Calculated properties

| Compound | Symmetry | System | Method | Remark | Result |
|---|---|---|---|---|---|
| V2AlC | R3m | - | PBEsol | - | lowest optical-branch frequency at the BZ center (negative for an imaginary mode) 186.5 1/cm |
| ordered Sc<sub>0.5</sub>Al<sub>0.5</sub>N | Pmm2, #25 | neutral Al vacancy (site 1 of 3), 48 atoms per supercell, pure elements as reference | HSE06 | doubtful: it includes the strain energy of another functional's geometry | E<sub>f</sub> 9.04 eV |
| MgPo | F-43m, #216 | - | HSE06 | - | calculated electronic band gap 1.82 eV |
| spinel Ga<sub>2</sub>O<sub>4</sub>Zn | Fd-3m, #227 | Se substituting for Zn, site fraction 1/4 | PBEsol | - | substitution energy E<sub>sub</sub> 4.75 eV |
| MgTe<sub>3</sub>Zn<sub>2</sub>(100) slab | I-4m2, #119 | thickness t = 10.9 Å | HSE06 | - | surface energy γ 0.30 J/m^2 |
| Au<sub>2</sub>Sn(110) slab | I4/mmm, #139 | thickness t = 13.1 Å | PBEsol | doubtful | density of electronic states g(E) within roughly 0.2 eV on either side of the Fermi level 0.350 states/eV per atom |
| CrF<sub>5</sub>K<sub>2</sub>O | Cmcm, #63 | S substituting for F (site 2 of 3), x_S = 10% | TM | - | total magnetization of the cell 2.999 Bohr magnetons; highest spin moment of any atom 1.116 Bohr magnetons |
| GeInTe<sub>3</sub>(010) slab | P2<sub>1</sub>/m, #11 | thickness t = 8.5 Å | HSE06 | - | work function Φ 5.32 eV |
| CuTeY<sub>2</sub>(001) slab | Cmcm, #63 | thickness t = 8.7 Å | r²SCAN+SOC | doubtful: it includes the strain energy of another functional's geometry | surface energy γ 1.01 J/m^2 |
| HfZrSi2 | P4/mmm | (110) surface, 10.6 Å film | r2SCAN | - | average nearest-neighbor distance ⟨d<sub>NN</sub>⟩ 2.647 angstrom; distance between the top and bottom atomic planes of the slab 8.429 angstrom; minimum interatomic distance 2.601 angstrom |
| IrSiTa | F-43m, #216 | Ge substituting for Si, site fraction 1/16 | r2SCAN | - | unit-cell parameter a 5.921 angstrom; mean dopant-site bond length (CN = 4) 2.601 angstrom; lattice volume change on a per-atom basis 0.207 % |
| TbTi2Ga4 | I4/mmm, No. 139 | (101)-oriented surface, t_film = 8.4 Å | PBEsol | - | surface energy γ 1.51 J/m^2 |
| Ag<sub>2</sub>Br<sub>4</sub>Pb(110) slab | C2/m, #12 | thickness t = 8.5 Å | HSE03 | - | calculated smallest valence-to-conduction band gap at the same k-point 3.660 eV |
| Bi<sub>2</sub>InSbTe<sub>6</sub> | - | film with its surfaces parallel to the (010) planes, roughly 10 angstroms thick, using the ordered phase's crystallographic axes, outermost antimony atoms replaced by vanadium | PBEsol | - | work function Φ 4.30 eV |
| AuGe<sub>4</sub>Pt<sub>3</sub>Sr<sub>2</sub> | P-4m2, #115 | Ag substituting for Au, site fraction 1/4 | r2SCAN | - | unit-cell parameter a 4.472 angstrom; c lattice constant 10.04 angstrom; mean dopant-site bond length (CN = 4) 2.636 angstrom; lattice volume change on a per-atom basis 0.032 % |
| Ag<sub>2</sub>BaSe<sub>2</sub>SiTe<sub>2</sub>(110) slab | Fmm2, #42 | thickness t = 7.3 Å | r2SCAN | - | ionisation energy 5.28 eV |
| AgCa<sub>8</sub>CuPd<sub>6</sub> | Fmm2, #42 | - | PBEsol | - | density of electronic states g(E) within roughly 0.4 eV on either side of the Fermi level 0.365 states/eV per atom; excess enthalpy over a mechanical mixture of Pmm2 Ca<sub>4</sub>Pd<sub>3</sub>Cu and Pmm2 Ca<sub>4</sub>Pd<sub>3</sub>Ag 0.781 meV atom⁻¹ |
| Ba2PdAg3Sb4 | P-4m2 | Pb substituting for Ag (4-fold site), 1 in 12 | N12 | - | density of electronic states g(E) within roughly 0.4 eV on either side of the Fermi level 0.436 states/eV per atom |
| AsCuMg | P6<sub>3</sub>mc, #186 | - | vdW-DF | doubtful: it includes the strain energy of another functional's geometry | formation energy from the elements -0.25 eV per atom |
| MnO<sub>4</sub>Rb | Pnma, #62 | - | HSE06 | - | calculated smallest valence-to-conduction band gap at the same k-point 3.628 eV |
| Al<sub>4</sub>GaIn<sub>3</sub>Sb<sub>8</sub> | Pm, #6 | - | LDA | doubtful: it includes the strain energy of another functional's geometry | formation energy from the elements -0.11 eV per atom |
| FeMnNi<sub>14</sub> | P4/mmm, #123 | - | PBEsol | - | unit-cell parameter a 4.918 angstrom; c lattice constant 6.970 angstrom |
| As<sub>3</sub>Mg<sub>4</sub> | I-43d, #220 | - | vdW-DF3-opt2 | - | density of electronic states g(E) within roughly 0.4 eV on either side of the Fermi level 0.508 states/eV per atom |
| Ni3GeSi2 | P21/m | - | r2SCAN | - | unit-cell parameter a 5.701 angstrom; unit-cell parameter b 3.156 angstrom; c lattice constant 7.943 angstrom |
| La4P3F | Cmmm | Se substituting for P (site 2 of 2), 1 in 12 | PET-MAD-S 1.6 (machine-learned potential) | - | substitution energy E<sub>sub</sub> -0.78 eV |
| NV(110) slab | I4<sub>1</sub>md, #109 | thickness t = 6.6 Å | HISS | doubtful: it includes the strain energy of another functional's geometry | surface energy γ 3.33 J/m^2 |
| Fe<sub>5</sub>Ga(100) slab | Cmmm, #65 | thickness t = 7.8 Å | HSE06 | - | net spin moment 2.44 Bohr magnetons per atom |
| GeP | - | Si substituting for P in a sheet, site fraction 1/24 | PBEsol | doubtful: a missing or small moment may come from starting with too little spin, or none | substitution energy E<sub>sub</sub> 1.44 eV |
| MoIr8 | I4/mmm | (100) surface, 12.2 Å film | r2SCAN | - | density of electronic states g(E) within roughly 0.2 eV on either side of the Fermi level 0.960 states/eV per atom |
| FeRu<sub>2</sub>V<sub>5</sub>(100) slab | I4/mmm, #139 | thickness t = 10.3 Å | HISS | - | work function Φ 4.86 eV |
| Ba2Cd | I4/mmm | (110) surface, 14.8 Å film | PBEsol | - | work function Φ 2.58 eV |
| Hf<sub>2</sub>In<sub>3</sub>Zr | - | film with its surfaces parallel to the (010) planes, film thickness ca. 13 Å, Miller indices {110} in the underlying tetragonal lattice, Cd substitution at the outermost In positions | HSE06 | - | density of electronic states g(E) within roughly 0.2 eV on either side of the Fermi level 0.680 states/eV per atom |